Calculated properties

| Compound | Space group | System | Theory | Remark | m_e* [m0] | measured |
|---|---|---|---|---|---|---|
| C4H5F3O3 | #2 | 6 GPa | HSE06+D3 | doubtful | 4.02 | - |
| B2 O6 Pt1 Sr1 | #148 | (0001) biaxial strain, ε = -3.6% | mBJ | - | 2.11 | - |
| anatase TiO2 | #141 | +3.38% shear deformation between [001] and [100] | GLLB-SC | - | 0.81 | unstrained TiO2 (anatase, I41/amd): electron mass = 1 m_e (approximate) |
| B1 Te1 | #42 | - | DFT-LDA | doubtful | 0.36 | - |
| rhombohedral BiFeO3 | R3c | +5.4% shear strain between [0001] and [11-20] | r2SCAN meta-GGA | doubtful: two programs disagree under PBEsol | 3.74 | - |
| Ca1 Cu4 O4 Sr1 | #119 | - | r2SCAN meta-GGA | - | 0.35 | - |
| Na2SiSe3 | Cmc21 | -0.5% biaxial strain in the (001) plane | HSE06 hybrid DFT | - | 0.30 | - |
| Ge7 Si1 | #115 | 1.5 GPa | rSCAN | - | 0.12 | - |
| Ag1 O3 Ta1 | #221 | keeping the KTaO3 lattice | LDA (VWN) | - | 0.32 | - |
| Br6 Li2 Pt1 | #225 | - | GGA-PBEsol | - | 0.35 | - |
| Cd1 Hg2 S4 Zn1 | #1 | - | GGA-PBEsol | - | 0.04 | - |
| KAlTe2 | P42/m | +3% biaxial strain in the (001) plane | r2SCAN meta-GGA | - | 0.76 | - |